Simulation summary

HSE06 with spin–orbit coupling predicts that electrons in AgAlSiSe4 (I-4) has a thermoelectric power at 900 K and a carrier density of 1e+18 cm⁻³ of -549 μV/K, a thermoelectric power at 900 K and a carrier density of 1e+19 cm⁻³ of -357 μV/K, a thermoelectric power at 900 K and a carrier density of 1e+20 cm⁻³ of -201 μV/K and a thermoelectric power at 900 K and a carrier density of 1e+21 cm⁻³ of -111 μV/K. r²SCAN+U predicts that cobalt iron aluminum oxide (CoFeAlO4) (P4122) (at 300 K) has a 50% quantile of the κL-weighted phonon frequency distribution for a 100 nm grain size of 97 cm⁻¹ and a 90% quantile of the κL-weighted phonon frequency distribution for a 100 nm grain size of 225 cm⁻¹. r²SCAN+rVV10 and r²SCAN gives bismuth scandium telluride (BiScTe3) (R3m) a frequency of the most intense IR-active phonon of 178 cm⁻¹, an infrared intensity IIR of the strongest IR-active phonon of 1134 km/mol, a total infrared intensity of 2048 km/mol and a highest polar LO phonon frequency of 243 cm⁻¹. r²SCAN gives barium neodymium oxide (BaNd2O4) (Pnma) a √⟨u²⟩ per Cartesian component for Ba at 298 K of 0.088 angstrom, a √⟨u²⟩ per Cartesian component for Nd at 298 K of 0.071 angstrom and a √⟨u²⟩ per Cartesian component for O at 298 K of 0.092 angstrom. r²SCAN+rVV10 gives Ba2GeS4 (Pnma) a formation energy of -1.72 eV atom⁻¹. r²SCAN gives gadolinium osmium oxide (Gd3OsO7) (Amm2) an rms displacement of Gd along the a axis at 298 K of 0.067 angstrom, an rms displacement of Gd along the b axis at 298 K of 0.072 angstrom, an rms displacement of Gd along c at 298 K of 0.104 angstrom, an rms displacement of Os along the a axis at 298 K of 0.047 angstrom, an rms displacement of Os along the b axis at 298 K of 0.052 angstrom and an rms displacement of Os along c at 298 K of 0.072 angstrom. HSE06 with spin–orbit coupling gives electrons in Ba3Se2S (Immm) a thermoelectric power at 300 K and a carrier density of 1e+18 cm⁻³ of -496 μV/K, a thermoelectric power at 300 K and a carrier density of 1e+19 cm⁻³ of -301 μV/K, a thermoelectric power at 300 K and a carrier density of 1e+20 cm⁻³ of -126 μV/K and a thermoelectric power at 300 K and a carrier density of 1e+21 cm⁻³ of -31 μV/K. r²SCAN+rVV10 gives Dy6FeTe2 (P-62m) a dNN(Dy–Fe) of 2.80 angstrom and a dNN(Dy–Te) of 3.22 angstrom. r²SCAN with spin–orbit coupling predicts that holes in strontium aluminum hydride (SrAlH5) (Pbcm) has a thermoelectric power at 600 K and a carrier density of 1e+18 cm⁻³ of 650 μV/K, a thermoelectric power at 600 K and a carrier density of 1e+19 cm⁻³ of 455 μV/K, a thermoelectric power at 600 K and a carrier density of 1e+20 cm⁻³ of 284 μV/K and a thermoelectric power at 600 K and a carrier density of 1e+21 cm⁻³ of 174 μV/K. HSE06 with spin–orbit coupling gives electrons in magnesium aluminum tantalum nitride (Mg2AlTaN4) (Pmn21) a maximum S²σ/τ at 300 K for abs(S) ≥ 100 μV/K of 4.9 ×10¹⁰ W/(m K² s). r²SCAN gives magnesium zinc oxide (Mg3ZnO4) (P4/mmm) a frequency of the most intense IR-active phonon of 345 cm⁻¹, an infrared intensity IIR of the strongest IR-active phonon of 2039 km/mol, a total infrared intensity of 4899 km/mol and a highest polar LO phonon frequency of 694 cm⁻¹. r²SCAN predicts that calcium magnesium phosphide (Ca2MgP2) (Cmc21) has a formation energy of -1.25 eV atom⁻¹. HSE06 with spin–orbit coupling predicts that electrons in Sn5SeS4 (C2/m) has a thermoelectric power at 600 K and a carrier density of 1e+18 cm⁻³ of -36 μV/K, a thermoelectric power at 600 K and a carrier density of 1e+19 cm⁻³ of -110 μV/K, a thermoelectric power at 600 K and a carrier density of 1e+20 cm⁻³ of -140 μV/K and a thermoelectric power at 600 K and a carrier density of 1e+21 cm⁻³ of -48 μV/K. r²SCAN gives YOS (Cmce) a centroid of the Y-projected phonon DOS of 180 cm⁻¹, a centroid of the O-projected phonon DOS of 412 cm⁻¹ and a centroid of the S-projected phonon DOS of 242 cm⁻¹. r²SCAN with spin–orbit coupling predicts that Hg4TeS3 (Pmn21) (remark: The undoped crystal's own electrons and holes change the coefficient by 10 μV/K or more up to 10¹⁹ per cm³ at 300 K, up to 10²⁰ at 600 K and up to 10²⁰ at 900 K, and the second set's often at heavier doping and lower temperature too. Those values, of which some even have their sign reversed, hang on the gap, and on giving electrons and holes the same relaxation time. r2SCAN usually makes a gap too narrow) has an undoped electrical conductivity over relaxation time along the a axis at 300 K of 0.86 ×10¹⁸ per Ω m s, an undoped electrical conductivity over relaxation time along the a axis at 600 K of 2.0 ×10¹⁸ per Ω m s, an undoped electrical conductivity over relaxation time along the a axis at 900 K of 3.4 ×10¹⁸ per Ω m s, an intrinsic σ/τ along b at 300 K of 0.67 ×10¹⁸ per Ω m s, an intrinsic σ/τ along b at 600 K of 1.8 ×10¹⁸ per Ω m s and an intrinsic σ/τ along b at 900 K of 3.2 ×10¹⁸ per Ω m s. r²SCAN+rVV10 predicts that cesium strontium bismuth antimonide (Cs2Sr2BiSb) (P4mm) (at 300 K) has a frequency at 50% cumulative lattice thermal conductivity of 23 cm⁻¹ and a frequency at 90% cumulative lattice thermal conductivity of 116 cm⁻¹.